Simulation summary

Compound & Space group & Theory & ΔE$_f$ [eV/atom] \\
\hline
PbZn4S2Se3 & R3m & r²SCAN & -0.77 \\